1. bare (110) face of tungsten, MoOCl4 adsorbed on a full inhibitor layer of aniline (bound by aniline → C6H6N* + ½ H2; 2.7 per nm²), less one molecule per cell,, 1.48 nm² cell: r2SCAN+rVV10 shortest adsorbate–surface O–W distance (O of the adsorbate, W of the surface) 2.06 Å, shortest adsorbate–surface Mo–W distance (Mo of the adsorbate, W of the surface) 2.52 Å, Mo height of the precursor above the pristine layer's top heavy atom -0.2 Å, Bader net charge of the adsorbate -2.52 e